Computed values

formula & space group & theory & calculated energy band gap [eV] \\
\hline
MgPdI4 & Cm & r²SCAN+rVV10 & 0.65 \\
SrYb$_{2}$I$_{6}$ & P$\bar{6}$2m & hybrid DFT (HSE06) & 3.23 \\
Mg$_{3}$ZnS$_{4}$ & P$\bar{4}$3m & hybrid DFT (HSE06) & 4.08 \\
ZnMn2F6 & C2/m & hybrid DFT (HSE06) & 4.22 \\